{"compound": "α-cristobalite SiO2(101) surface with 4.9 single silanol groups per nm²", "system": "C atom (in a molecule with no bond to the surface; bonded to N and 3 C) of intact adsorbed tBuNH2, coverage 0.61 per nm²", "method": "r²SCAN ΔSCF on r²SCAN+rVV10 geometries", "remark": "not checked against measurements", "core-level C 1s binding-energy shift (relative to C bonded to N and 3 C in gaseous tBuNH2) [eV]": 0.16, "initial-state part of the C 1s shift (relative to C bonded to N and 3 C in gaseous tBuNH2) [eV]": 0.82, "final-state (screening) part of the C 1s shift (relative to C bonded to N and 3 C in gaseous tBuNH2) [eV]": -0.66}
{"compound": "hydroxylated monoclinic HfO2(001), with 7.6 bridging OH per nm²", "system": "C atom (in C6H16HfN2; bonded to 3 H and N; one of 2 alike) of the adsorbed product of the step O-H* + O-Hf(NEtMe)3* → (O)2Hf(NEtMe)2* + HNEtMe (earlier: Hf(NEtMe)4 binds at O-H and loses NEtMe as HNEtMe), coverage 0.95 per nm²", "method": "r²SCAN ΔSCF on r²SCAN+rVV10 geometries", "remark": "not checked against measurements; the product may have lower forms", "core-level C 1s binding-energy shift (relative to C bonded to 3 H and N in gaseous Hf(NEtMe)4, a mean over 4 such atoms) [eV]": -0.35, "initial-state part of the C 1s shift (relative to C bonded to 3 H and N in gaseous Hf(NEtMe)4, a mean over 4 such atoms) [eV]": 0.68, "final-state (screening) part of the C 1s shift (relative to C bonded to 3 H and N in gaseous Hf(NEtMe)4, a mean over 4 such atoms) [eV]": -1.03}